DFT results

We ran r2SCAN+rVV10 on BaPdTe in P63/mmc and found that its average QTAIM charge of Ba is 1.34 e, its average QTAIM charge of Pd is -0.56 e and its average QTAIM charge of Te is -0.78 e. We ran r2SCAN meta-GGA on Ba3Ga2Zn3 in Cmcm and found that its Drude plasma frequency is 2.71 eV, its RMS Fermi velocity is 3.61 ×10⁵ m/s, its ρλ is 27.1 ×10⁻¹⁶ Ω m², its lowest plasma frequency ω_p is 1.70 eV, its plasma frequency along the direction where it is highest is 3.45 eV and its ρ × λ (best axis) is 15.3 ×10⁻¹⁶ Ω m². When MnFe3 in Imm2 is calculated with r2SCAN meta-GGA, the μ_0M_s is 2.75 T and the spin polarisation at the Fermi level is -53 %. When ScCuGa in C2/m is calculated with r2SCAN meta-GGA, the average volume per atom is 16.4 Å³/atom. When AcI2LiO in P4/nmm is calculated with r2SCAN+rVV10, the effective mass of conduction electrons within the a–b plane is 0.40 m_0. When FSY in C2/m is calculated with r2SCAN meta-GGA, the electron effective mass is 0.90 m_0. When H2MnO10P2V in P-1 is calculated with r2SCAN+U, the average volume per atom is 10.3 Å³/atom. We ran HSE06 hybrid DFT on C20H24CoN14O4 in P-1 and found that its computed bandgap energy is 4.34 eV. We ran r2SCAN meta-GGA on Ta4CoCu in P4/mcc and found that its Ta 5d PDOS per atom integrated over occupied states is 4.1, its tantalum 5d band centre (filled states only, Fermi level at zero) is -2.13 eV, its Co 3d PDOS per atom integrated over occupied states is 7.8, its cobalt 3d band centre (filled states only, Fermi level at zero) is -2.30 eV, its Cu 3d PDOS per atom integrated over occupied states is 9.5 and its copper 3d band centre (filled states only, Fermi level at zero) is -3.95 eV. When Cs3KAg2H6 in P-3m1 is calculated with r2SCAN+rVV10 shifted to the HSE06 gap, the refractive index extrapolated to infinite wavelength is 1.80, the high-frequency dielectric constant is 3.24, the refractive index n (λ = 589 nm) is 1.87, the static electronic birefringence is 0.022, the optical anisotropy Δn (589 nm) is 0.026 and the Abbe coefficient is 15. When Cu2GeS3 in P31m is calculated with r2SCAN meta-GGA, the enthalpy of formation is -0.30 eV per atom. As measured, Cu2GeS3 (Cc) has a formation enthalpy of -226 kJ/mol (298 K, EMF). When Co2GaHo6 in Immm is calculated with r2SCAN meta-GGA (remark: 4f levels left out), the computed bandgap energy is 0.00 eV.